Calculated properties

With r²SCAN, we obtain for a Ga9Ag2Mg3(010) slab (C2/m) (film 9.6 angstroms in thickness) (remark: doubtful) an electronic density of states near the Fermi level (within about 0.2 eV) of 0.375 states/eV per atom. With HSE, we obtain for Zr2Ta3Ir (P63/mmc) an electronic density of states near the Fermi level (within about 0.4 eV) of 0.480 states/eV per atom. With OFR2, we obtain for Hg2Cd3Se2Te3 (Cm) (remark: doubtful: it includes the strain energy of another functional's geometry) a formation energy of -0.38 eV per atom. Calculations on a sheet of IrPS3Se (C2/m) (2 layers) with HISS+SOC yield a calculated band gap E_g of 3.11 eV.